Simulation summary

1. BeP$_2$Sb$_2$Si$_2$Zn [C2, No. 5]: r²SCAN (remark: doubtful) m$_e$* 0.34 m_0
2. BiFeO3 [Pm]: HSE06 (remark: not the ground state) net magnetic moment μ 1.00 μ_B/atom; vs experiment: BiFeO3 (perovskite): saturation moment per atom = 0.01 μB (in a saturating field, 5 K, weak ferromagnetism of canted antiferromagnet, epitaxial film, SQUID magnetometry)
3. Cs$_2$I$_4$InLi [P2/m, No. 10]: PBEsol volume 43.3 Å³ per atom
4. Hf$_2$IrTa [P4/mmm, No. 123], cell parameters taken from Hf$_2$TaNi: optPBE-vdW density of states within about 0.2 eV of the Fermi energy 0.919 states/eV per atom, average v$_F$ 3.577 10⁵ m/s
5. PtPd2Ga [P4/mmm]: PBEsol θ$_D$^el 298.4 K
6. ordered Sn$_{0.875}$Si$_{0.125}$ [R3m, No. 160]: GFN1-xTB (tight binding) (remark: without LO-TO splitting) highest Γ-point phonon frequency 323 cm⁻¹
7. FeIr$_3$ [P4/mmm, No. 123], +3.6% biaxial strain in (110), no Poisson relaxation: PBEsol mean nearest-neighbor separation 2.665 Å, shortest bond length from Fe to its first coordination sphere 2.665 Å, d$_{max}$ from Fe to its first coordination shell 2.761 Å
8. In5N2P2As [R3m]: HSE06 volume 21.8 Å³ per atom